Task: estimate the HSE06 result for KBrCl2 (space group P63/mmc).
Answer: calculated band gap 3.70 eV